Calculated properties

| compound | symmetry | case | theory | remark | result |
|---|---|---|---|---|---|
| Y at the Σ5 (001) twist grain boundary in fcc Cu | - | one solute atom per 0.64 nm² | DFT-PBEsol | the same calculation in r2SCAN missed its lab check | min E_seg vs. substitutional solute in bulk Cu (E_seg < 0: segregation favored) -1.30 eV |
| hydroxylated α-cristobalite SiO2(101) (single silanols, 4.9 OH/nm²) | - | reaction O-AlMe(OiPr)* + NH3 → O-AlMe(NH2)* + iPrOH (co-reactant's ligand exchange; following O-H* + AlMe2(OiPr) → O-AlMe(OiPr)* + CH4; the grafted Al is bonded to one O and one OH of the surface), periodic cell with a 1.63 nm² cross section | HSE06-D3(BJ)//r²SCAN+rVV10 | not checked against measurements; includes a rearrangement of the surface | initial-state adsorption energy ΔE_ads (negative if energetically favourable) -0.86 eV |
| IGZO (InGaZnO4) | P2/m, monoclinic | Li_Zn-Zn_Ga complex, Ga and Zn ordered in rows, charge +1, spin 3/2, about C1 symmetry, nucleus: Zn with 4 O at 1.94 to 1.98 Å, 6.26 Å from the atom with the most spin | PBEsol on HSE06 geometries | the isotropic part lacks core polarization | isotropic part of the zinc-67 hyperfine coupling -5.62 MHz; axial component (A∥ − A_iso)/2 of the ⁶⁷Zn hyperfine tensor 1.81 MHz |
| aqueous cleavage of the Si-C bond of Si(OH)F2-CH2SiH3 (a cluster model of SiC or SiCO) by HF with H3O⁺ | - | 3 additional explicit water molecules, 1 M preassociated etchant, associative pathway | ωB97M-V/SMD//B3LYP-D4 | this method missed its lab check | Gibbs energy of activation at 25 °C taken as the largest increase from the reactants or any preceding minimum 144.3 kJ mol⁻¹; log10 of the reaction rate per bond in 1/s from the Eyring equation at 25 °C with the preassociated etchant complex at 1 M -12.5 |